Computed values

crystal & system & method & remark & result \\
\hline
amorphous Ga₂O₃ (a-Ga₂O₃) & O atom (neighbours Ga at 1.86 Å (which has 4 O), Ga at 1.90 Å (5 O), Ga at 2.02 Å (6 O)), non-defective cell, melt-quench realization 8, spectrum broadened by 1 eV, photon energies calibrated using the experimental ZnO peak & r²SCAN with half a core hole & not checked against measurements; a learned potential made the glass & maximum cross-section σ_max of the 1st of 3 O K-edge absorption peaks 1.03 Mb; cross section at the 2nd of 3 maxima in the O K-edge NEXAFS 1.48 Mb; oxygen K-edge X-ray absorption cross section at peak 3 of 3 0.43 Mb \\
a-InGaO (In:Ga = 2:1) & O atom (neighbours Ga at 1.99 Å (which has 5 O), In at 2.09 Å (4 O), In at 2.15 Å (5 O), In at 2.65 Å (6 O)), defect-free melt-quenched model 4, after rearrangement to a lower-energy configuration, 1 eV broadening, energies calibrated against the measured peak of ZnO & r²SCAN with half a core hole & not checked against measurements; a learned potential made the glass & maximum cross-section σ_max of the 1st of 3 O K-edge absorption peaks 0.76 Mb; cross section at the 2nd of 3 maxima in the O K-edge NEXAFS 0.68 Mb; oxygen K-edge X-ray absorption cross section at peak 3 of 3 1.06 Mb \\
amorphous InGaZnO4 of low density (5.24 g/cm³) & O atom (neighbours Ga at 1.84 Å (which has 4 O), Zn at 1.85 Å (3 O), Zn at 1.90 Å (3 O); 2.82 Å from the defect) at an O vacancy (charge 0; the missing O was bonded to 1 In and 3 Zn; nearest metals Zn at 1.8 Å, In at 1.9 Å, Zn at 2.3 Å and Zn at 2.7 Å), 1 eV broadening, energy scale calibrated to ZnO's measured peak & r²SCAN with half a core hole & not checked against measurements; a learned potential made the glass & maximum cross-section σ_max of the 1st of 4 O K-edge absorption peaks 1.08 Mb; cross section at the 2nd of 4 maxima in the O K-edge NEXAFS 0.69 Mb; oxygen K-edge X-ray absorption cross section at peak 3 of 4 0.66 Mb; oxygen K-edge X-ray absorption cross section at peak 4 of 4 0.47 Mb \\
amorphous mixed oxide of indium, gallium and zinc in the atomic proportions 3:2:1 & O atom (of a hydroxyl; neighbours Ga at 1.85 Å (which has 4 O), Zn at 2.18 Å (5 O); H at 0.972 Å; 0.97 Å from the defect) at interstitial H (charge +1; as a hydroxyl; nearest metals Ga at 2.4 Å, Zn at 2.5 Å, Ga at 3.1 Å, In at 3.2 Å and Zn at 3.7 Å), broadening = 1 eV, energy calibrated to expt. ZnO peak & r²SCAN with a full core hole & not checked against measurements; a learned potential made the glass & σ_peak of the O K-edge absorption (single peak) 1.73 Mb \\